First-principles data

[harmonic transition-state theory on RPBE//rev-vdW-DF2] the reaction BN* → B* + N* on Ir(111): log10 of the forward rate coefficient in s⁻¹ at 200 °C = 1.7, log10 of the forward rate coefficient in s⁻¹ at 300 °C = 3.7, log10 of the forward rate coefficient in s⁻¹ at 400 °C = 5.0, base-10 logarithm of the per-site reverse rate constant in s⁻¹ at 300 °C and unit coverages = 0.9
[harmonic transition-state theory on optB88-vdW//rev-vdW-DF2] CH3CH(CH3)NC(CH2)NCH(CH3)CH3* → CH3CH(CH3)NCCH2* + CH3CH(CH3)N* on Si-terminated CoSi2(111) (remark: the same calculation in rev-vdW-DF2 missed its lab check on barriers): log10 of the forward rate coefficient in s⁻¹ at 200 °C = 4.7, log10 of the forward rate coefficient in s⁻¹ at 300 °C = 6.4, log10 of the forward rate coefficient in s⁻¹ at 400 °C = 7.5, base-10 logarithm of the per-site reverse rate constant in s⁻¹ at 300 °C and unit coverages = 4.5
[harmonic transition-state theory on r²SCAN+rVV10//rev-vdW-DF2] surface dissociation step HCHO* + * → CH2* + O* on Al/Sc-terminated Al3Sc(111) (remark: the same calculation in rev-vdW-DF2 missed its lab check on barriers): log10 of the forward rate coefficient in s⁻¹ at 200 °C = 5.9, log10 of the forward rate coefficient in s⁻¹ at 300 °C = 7.3, log10 of the forward rate coefficient in s⁻¹ at 400 °C = 8.2, base-10 logarithm of the per-site reverse rate constant in s⁻¹ at 300 °C and unit coverages = -11.1, base-10 logarithm of the reactive sticking coefficient at 300 °C = 0.0
[harmonic transition-state theory on r²SCAN+rVV10//rev-vdW-DF2] reaction Rh(CH3C(O)CHC(CH2)O)(cod)* → Rh(cod)* + CH3C(O)CHC(CH2)O* on Rh(211), cod: 1,5-cyclooctadiene (remark: the same calculation in rev-vdW-DF2 missed its lab check on barriers; the slab's lower magnetic state isn't used): log10 of the forward rate coefficient in s⁻¹ at 200 °C = 4.2, log10 of the forward rate coefficient in s⁻¹ at 300 °C = 5.7, log10 of the forward rate coefficient in s⁻¹ at 400 °C = 6.8, base-10 logarithm of the per-site reverse rate constant in s⁻¹ at 300 °C and unit coverages = 1.6
[harmonic transition-state theory on RPBE//rev-vdW-DF2] N loss from HCN* to give CH* and N* on the Si-terminated (10-11) facet of hexagonal-phase MoSi2 (remark: a much lower path may exist): log10 of the forward rate coefficient in s⁻¹ at 200 °C = -2.7, log10 of the forward rate coefficient in s⁻¹ at 300 °C = 0.2, log10 of the forward rate coefficient in s⁻¹ at 400 °C = 2.2, base-10 logarithm of the per-site reverse rate constant in s⁻¹ at 300 °C and unit coverages = -0.2, base-10 logarithm of the reactive sticking coefficient at 300 °C = -7.8
[harmonic transition-state theory on rev-vdW-DF2] CH3C(C)CH2(a) → CH3C(C)CH(a) + H(a) on the Ru(10-15) facet (remark: this method missed its lab check on barriers): log10 of the forward rate coefficient in s⁻¹ at 200 °C = 10.9, log10 of the forward rate coefficient in s⁻¹ at 300 °C = 11.3, log10 of the forward rate coefficient in s⁻¹ at 400 °C = 11.7, base-10 logarithm of the per-site reverse rate constant in s⁻¹ at 300 °C and unit coverages = 7.3
[harmonic transition-state theory on optB88-vdW//rev-vdW-DF2] OH* dissociation to H* and O* on the Mo(110) surface (remark: the same calculation in rev-vdW-DF2 missed its lab check on barriers): log10 of the forward rate coefficient in s⁻¹ at 200 °C = 7.4, log10 of the forward rate coefficient in s⁻¹ at 300 °C = 8.5, log10 of the forward rate coefficient in s⁻¹ at 400 °C = 9.2, base-10 logarithm of the per-site reverse rate constant in s⁻¹ at 300 °C and unit coverages = -2.1
[harmonic transition-state theory on rev-vdW-DF2] surface dissociation step CNH* + * → CN* + H* on N/Ti-terminated TiN(100) (remark: this method missed its lab check on barriers): log10 of the forward rate coefficient in s⁻¹ at 200 °C = 8.8, log10 of the forward rate coefficient in s⁻¹ at 300 °C = 9.9, log10 of the forward rate coefficient in s⁻¹ at 400 °C = 10.8, base-10 logarithm of the per-site reverse rate constant in s⁻¹ at 300 °C and unit coverages = 5.5
[harmonic transition-state theory on optB88-vdW//rev-vdW-DF2] CHNH2* decomposition to NH2* and CH* over the N-terminated (10-11) facet of epsilon-TaN (remark: the same calculation in rev-vdW-DF2 missed its lab check on barriers): log10 of the forward rate coefficient in s⁻¹ at 200 °C = 9.7, log10 of the forward rate coefficient in s⁻¹ at 300 °C = 10.3, log10 of the forward rate coefficient in s⁻¹ at 400 °C = 10.8, base-10 logarithm of the per-site reverse rate constant in s⁻¹ at 300 °C and unit coverages = -4.4
[harmonic transition-state theory on rev-vdW-DF2] surface dissociation step CH3OH* + * → CH2OH* + H* on Al/Ni-terminated NiAl(110) (remark: this method missed its lab check on barriers): log10 of the forward rate coefficient in s⁻¹ at 200 °C = -1.5, log10 of the forward rate coefficient in s⁻¹ at 300 °C = 0.8, log10 of the forward rate coefficient in s⁻¹ at 400 °C = 2.5, base-10 logarithm of the per-site reverse rate constant in s⁻¹ at 300 °C and unit coverages = 5.4, base-10 logarithm of the reactive sticking coefficient at 300 °C = -9.2
[harmonic transition-state theory on r²SCAN+rVV10//rev-vdW-DF2] the reaction MoH2Cp2* → MoH2(Cp)* + (Cp)* on Mo/N-terminated β-Mo2N(001) (remark: the same calculation in rev-vdW-DF2 missed its lab check on barriers; it probably has a faster way to split): log10 of the forward rate coefficient in s⁻¹ at 200 °C = 11.9, log10 of the forward rate coefficient in s⁻¹ at 300 °C = 12.2, log10 of the forward rate coefficient in s⁻¹ at 400 °C = 12.4, base-10 logarithm of the per-site reverse rate constant in s⁻¹ at 300 °C and unit coverages = 8.3, base-10 logarithm of the reactive sticking coefficient at 300 °C = 0.0
[harmonic transition-state theory on r²SCAN+rVV10//rev-vdW-DF2] elementary step Al(N(CH3)2)2F* → Al(N(CH3)2)2* + F* over the Al–Co-terminated (110) surface of CoAl (remark: the same calculation in rev-vdW-DF2 missed its lab check on barriers; the slab's lower magnetic state isn't used): log10 of the forward rate coefficient in s⁻¹ at 200 °C = 5.4, log10 of the forward rate coefficient in s⁻¹ at 300 °C = 7.0, log10 of the forward rate coefficient in s⁻¹ at 400 °C = 8.1, base-10 logarithm of the per-site reverse rate constant in s⁻¹ at 300 °C and unit coverages = 13.1, base-10 logarithm of the reactive sticking coefficient at 300 °C = 0.0
[harmonic transition-state theory on r²SCAN+rVV10//rev-vdW-DF2] the reaction TiHI3* + H* → TiI3* + H2* on Al-terminated γ-TiAl(110) (remark: the same calculation in rev-vdW-DF2 missed its lab check on barriers; the saddle is only one stage's, and another may be higher; a lower path, on which other bonds change too, may exist; DFT didn't follow the whole path; the slab's lower magnetic state isn't used): log10 of the site-normalized forward rate constant in s⁻¹ at unit coverages, 200 °C = -1.8, log10 of the site-normalized forward rate constant in s⁻¹ at unit coverages, 300 °C = 0.9, log10 of the site-normalized forward rate constant in s⁻¹ at unit coverages, 400 °C = 2.8, base-10 logarithm of the per-site reverse rate constant in s⁻¹ at 300 °C and unit coverages = 7.1
[harmonic transition-state theory on RPBE//rev-vdW-DF2] the reaction CNH2* → NH2* + C* on Si-terminated PtSi(011) (axes b < a < c) (remark: the surface itself rearranges; a much lower path may exist): log10 of the forward rate coefficient in s⁻¹ at 200 °C = -6.7, log10 of the forward rate coefficient in s⁻¹ at 300 °C = -3.3, log10 of the forward rate coefficient in s⁻¹ at 400 °C = -0.9, base-10 logarithm of the per-site reverse rate constant in s⁻¹ at 300 °C and unit coverages = -2.8
[harmonic transition-state theory on r²SCAN+rVV10//rev-vdW-DF2] the reaction TiCpCl* → Ti(Cp)* + Cl* on Si-terminated C49-TiSi2(021) (axes a < c < b) (remark: the same calculation in rev-vdW-DF2 missed its lab check on barriers; the surface itself rearranges; the saddle has no imaginary mode on a rigid slab; the barrier may be far too high, as the path may not begin at the reactant's lowest pose): log10 of the forward rate coefficient in s⁻¹ at 200 °C = 5.6, log10 of the forward rate coefficient in s⁻¹ at 300 °C = 6.9, log10 of the forward rate coefficient in s⁻¹ at 400 °C = 7.8
[harmonic transition-state theory on RPBE//rev-vdW-DF2] dissociation of adsorbed W((CH3)3CN)(N(CH3)2) into W(N(CH3)2)* and (CH3)3CN* on W(110) (remark: an earlier saddle may be higher; the saddle is mainly another motion than the bond's breaking): log10 of the forward rate coefficient in s⁻¹ at 200 °C = 4.4, log10 of the forward rate coefficient in s⁻¹ at 300 °C = 5.8, log10 of the forward rate coefficient in s⁻¹ at 400 °C = 6.8, base-10 logarithm of the per-site reverse rate constant in s⁻¹ at 300 °C and unit coverages = 8.0
[harmonic transition-state theory on rev-vdW-DF2] splitting of surface-bound SiCl2N(C(CH3)(NCH3))(CH3) into surface-bound SiClN(C(CH3)(NCH3))(CH3) and one chlorine adatom on the CsCl-type RuSi(110) face terminated by both ruthenium and silicon (remark: this method missed its lab check on barriers): log10 of the forward rate coefficient in s⁻¹ at 200 °C = 3.9, log10 of the forward rate coefficient in s⁻¹ at 300 °C = 5.3, log10 of the forward rate coefficient in s⁻¹ at 400 °C = 6.3, base-10 logarithm of the per-site reverse rate constant in s⁻¹ at 300 °C and unit coverages = 6.8
[harmonic transition-state theory on RPBE//rev-vdW-DF2] Al(CH3CH(CH2)CH3)3Br(ad) → Al(CH3CH(CH2)CH3)3(ad) + Br(ad) on Al3Ti(110) (Al-terminated): log10 of the forward rate coefficient in s⁻¹ at 200 °C = 9.2, log10 of the forward rate coefficient in s⁻¹ at 300 °C = 9.9, log10 of the forward rate coefficient in s⁻¹ at 400 °C = 10.5, base-10 logarithm of the per-site reverse rate constant in s⁻¹ at 300 °C and unit coverages = 12.4
[harmonic transition-state theory on RPBE//rev-vdW-DF2] *CHC + *O → *C2 + *OH on Ni(111): log10 of the site-normalized forward rate constant in s⁻¹ at unit coverages, 200 °C = -2.5, log10 of the site-normalized forward rate constant in s⁻¹ at unit coverages, 300 °C = 0.3, log10 of the site-normalized forward rate constant in s⁻¹ at unit coverages, 400 °C = 2.3, base-10 logarithm of the per-site reverse rate constant in s⁻¹ at 300 °C and unit coverages = 6.6
[harmonic transition-state theory on RPBE//rev-vdW-DF2] SiCl2F* → SiClF* + Cl* on the Si-terminated NbSi2(10-12) surface: log10 of the forward rate coefficient in s⁻¹ at 200 °C = 10.4, log10 of the forward rate coefficient in s⁻¹ at 300 °C = 10.8, log10 of the forward rate coefficient in s⁻¹ at 400 °C = 11.0, base-10 logarithm of the per-site reverse rate constant in s⁻¹ at 300 °C and unit coverages = 7.3